crystal & space group & case & functional & remark & result \\
\hline
BN$_{2}$Sb & Amm2, #38 & same cell size and shape as AlBN$_{2}$ & r²SCAN & - & density of states within about 0.4 eV of the Fermi level 0.282 states/eV per atom \\
HfZr$_2$NbO$_8$ & Pmm2, no. 25 & - & SCAN & doubtful & density of states within about 0.4 eV of the Fermi level 0.255 states/eV per atom \\
As$_{2}$B$_{3}$N & P3m1, #156 & same cell size and shape as B$_{3}$NP$_{2}$ & GGA-PBE & - & density of states within about 0.4 eV of the Fermi level 0.050 states/eV per atom \\
W2VCrN4 & Pmm2 & - & optB88-vdW & - & density of states within about 0.4 eV of the Fermi level 0.546 states/eV per atom \\
molybdenum digermanide & Pnma, #62 & +3% [001] uniaxial strain & r²SCAN & - & density of states within about 0.4 eV of the Fermi level 0.138 states/eV per atom; energy relative to the unstrained cell 13.25 meV/atom; uniaxial stress, positive in tension 8.897 GPa \\
F$_{5}$O$_{7}$V$_{6}$ & Amm2, #38 & Amm2 atomic arrangement with 43% mixed pairs & GGA-PBEsol & - & density of states within about 0.4 eV of the Fermi level 0.451 states/eV per atom; spin polarisation near the Fermi level 90.23 %; largest spin moment on one atom 1.620 μB; energy relative to the Amm2 order with 62% unlike pairs -54.85 meV/atom \\
Au3Cu5Sn8 & Pm & +1% uniaxial strain along [001] & GGA-PBEsol & - & density of states within about 0.4 eV of the Fermi level 0.326 states/eV per atom; energy relative to the unstrained cell 0.915 meV/atom; uniaxial stress, positive in tension 1.391 GPa \\
Nb2S5 & Pmmn & at 4 GPa & GGA-PBEsol & - & density of states within about 0.4 eV of the Fermi level 0.322 states/eV per atom; enthalpy relative to the I4/mmm structure -364.1 meV/atom \\
ordered Ta$_{0.5}$Nb$_{0.5}$N & P-6, #174 & +3% equibiaxial strain in (0001), other strain components zero & PW91 & - & density of states within about 0.4 eV of the Fermi level 0.140 states/eV per atom \\
CrTiNbN3 & P-3m1 & +3.6% uniaxial strain along [0001], other dimensions held & GGA-PBEsol & - & density of states within about 0.4 eV of the Fermi level 0.495 states/eV per atom; spin polarisation near the Fermi level 8.96 %; largest spin moment on one atom 2.305 μB; uniaxial stress, positive in tension 13.69 GPa \\
C$_{2}$N$_{4}$Nb$_{3}$W$_{3}$ & Cm, #8 & +2.25% equibiaxial strain in (001), other strain components zero & GGA-PBE & - & density of states within about 0.4 eV of the Fermi level 0.203 states/eV per atom; energy relative to the unstrained cell 25.16 meV/atom; mean in-plane stress, positive in tension 16.32 GPa \\
Mg10TlIn & C2 & - & LDA (VWN) & - & density of states within about 0.4 eV of the Fermi level 0.400 states/eV per atom \\